DFT results

Task: estimate the GGA-PBEsol result for YSn3 [Pm-3m, #221] (remark: doubtful).
Answer: density of electronic states g(E) within roughly 0.2 eV on either side of the Fermi level 0.482 states/eV per atom and average Fermi velocity 7.230 10⁵ m/s

Q: What does GGA-PBE give for LiInO2 [P-6m2]?
A: The bulk modulus B0 is 114 GPa.

Task: estimate the GGA-PBEsol result for K3ScCl6 [Fm-3m, #225] (remark: doubtful).
Answer: me* 2.18 m_0

Q: What does LDA give for NbSiC2 [P6_3mc, #186]?
A: The density of electronic states g(E) within roughly 0.4 eV on either side of the Fermi level is 0.412 states/eV per atom.